Compound; Space group; Case; Functional; Result
Y3Ag3Al7Ge; P-1; middle pair; r2SCAN+SOC; electronic density of states near the Fermi level (within about 0.4 eV) 0.377 states/eV per atom
MnPt5; C2/m; -; PBEsol; "electronic density of states near the Fermi level (within about 0.4 eV) 1.068 states/eV per atom; largest local spin magnetic moment μ_spin 3.681 Bohr magnetons"
Ca3YAl8; P3m1; -; r2SCAN; electronic density of states near the Fermi level (within about 0.4 eV) 0.488 states/eV per atom
Cu2Te; C2/m; neutral tellurium vacancy, 24-atom supercell; mBEEF; electronic density of states near the Fermi level (within about 0.4 eV) 0.274 states/eV per atom